Simulation summary

According to r²SCAN, for the best-conducting or the mean polarisation, Sc₃CaAsSe₃ [Pm3̄m] has an energy of the lowest plasmon for the best-conducting or the mean polarisation of 1.59 eV.
At the r²SCAN, for the best-conducting or the mean polarisation level, Al₂PtHf₆ [P6̄2m] (remark: above a zero of ε1 at 1.81 eV that is too damped to count) shows an energy of the lowest plasmon for the best-conducting or the mean polarisation of 16.06 eV.
According to r²SCAN+rVV10, for the best-conducting or the mean polarisation, Nd₄AsTe₃ [C2/m] (remark: above a zero of ε1 at 1.84 eV that is too damped to count) has an energy of the lowest plasmon for the best-conducting or the mean polarisation of 15.48 eV.
At the r²SCAN, for the best-conducting or the mean polarisation level, Co3Ni5 [Cmmm] (remark: above a zero of ε1 at 6.05 eV that is too damped to count) shows an energy of the lowest plasmon for the best-conducting or the mean polarisation of 11.64 eV.